SrSnS2 in Pmn21, (100) surface, 4.1 Å film by HISS → ionization potential 5.08 eV
TaO2I in Cmcm, two-dimensional structure, 1-layer by HSE12s → ionization potential 6.20 eV
ZrTeS4, two-dimensional structure by r²SCAN+D3(BJ)-ATM → ionization potential 6.24 eV
MgMn2F6(0001) surface in R-3, 20.3 Å thick film by r2SCAN meta-GGA (remark: doubtful: the cell's symmetry or starting geometry may have kept it from a lower structure) → ionization potential 6.84 eV
CdHgZnSe3(010) surface in Cm, 4.2 Å thick film by DFT-LDA → ionization potential 5.76 eV
Ga3AlN4 in R3m, (11-20) surface, 7.9 Å film by r2SCAN meta-GGA → ionization potential 5.81 eV
Cu2O(110) surface in Cmcm, 13.1 Å thick film by DFT (PBEsol) → ionization potential 5.48 eV [expt.: Cu2O (Pn-3m): ionisation energy 5.15 eV (photoemission threshold)]
SrPtO3(11-20) surface in R-3, 8.3 Å thick film by r2SCAN meta-GGA → ionization potential 4.70 eV
RbScO2(110) surface in I-42d, 10.5 Å thick film by r²SCAN+D3(BJ) → ionization potential 4.50 eV
Ga5As4Sb in I-4m2, (100) surface, 8.1 Å film by DFT-LDA → ionization potential 4.76 eV
InSiTe3, two-dimensional structure by SCAN+rVV10 → ionization potential 5.48 eV
SiS2(010) surface in Pna2_1, 11.6 Å thick film by DFT-LDA → ionization potential 6.89 eV